Calculated properties

triclinic KBi4Cu3W8O32(013) [P-1, no. 2] was studied in r²SCAN, where its surface energy equals 0.43 J/m2.
monoclinic Sc6GeS3(20-1) [P2_1/m, no. 11] was studied in r²SCAN, where its surface energy equals 0.97 J/m2.
Within r²SCAN, hexagonal Ir2B3(10-10) [P6_3/mmc, no. 194] is found to have a surface energy of 1.48 J/m2.
The (112) surface of Pd5Sn2 [Ibam] was studied in r²SCAN, where its surface energy equals 1.21 J/m2.
trigonal Zr6O(11-23) [P-31m, no. 162] was studied in r²SCAN, where its surface energy equals 1.90 J/m2.
Within r²SCAN, the (20-3) surface of MoGeAs [C2/m] is found to have a surface energy of 1.37 J/m2.
tetragonal SrCaMnO4(211) [I4mm, no. 107] was studied in r²SCAN (remark: may be polar), where its surface energy equals 1.33 J/m2.
The (011) surface of Te17Se12 [P1] was studied in r2SCAN+rVV10 (remark: may be polar), where its surface energy equals 0.28 J/m2.
Within r²SCAN, triclinic Lu8Y7TiO18(O2)7(1-11) [P1, no. 1] is found to have a surface energy of 1.07 J/m2.
Within r2SCAN+rVV10, triclinic Hg3Cd8RuTe12(111) [P1, no. 1] is found to have a surface energy of 0.36 J/m2.
Within r2SCAN+rVV10, y-yttrium disilicate(012) is found to have a surface energy of 1.39 J/m2.
Within r²SCAN, the (021) surface of ScGeSi [Cmcm] is found to have a surface energy of 1.24 J/m2.